Simulation summary

1. Ti8CN7 (space group Cmmm), (001) in-plane biaxial strain of +2%: rSCAN density of states within about 0.4 eV of the Fermi energy 0.404 states/eV per atom
2. YCl, sheet: PBEsol vacuum work function 4.73 eV
3. MgCdGe2O4 (space group P4mm): PBEsol computed direct gap Eg,dir 1.145 eV
4. Bi2SSeTe (space group R3m): HSE06 computed bandgap energy 1.29 eV
5. WZrSe4 (space group P-6m2), on the lattice of WMoSe4: PBE+D3(BJ) density of states within about 0.2 eV of the Fermi energy 0.358 states/eV per atom
6. KInHf2O6 (space group P4/mmm), P = 5 GPa: r²SCAN average volume per atom 13.0 Å^3/atom
7. monoclinic indium monoselenide, P = 1.5 GPa: PBE+D3(BJ) cell parameter a 11.94 Å, unit-cell edge length b 4.120 Å, c-axis lattice parameter 4.292 Å, volumetric mass density 6.534 g/cm³, ⟨dNN⟩ 2.670 Å; vs expt.: InSe (phase not stated) at ambient pressure: density 5560 kg/m³
8. YLaCl6 (space group P-6), +2% biaxial strain in the (0001) plane: r²SCAN energy relative to the unstrained structure 1.560 meV atom⁻¹, mean in-plane stress σ∥ (positive = tensile) 0.606 GPa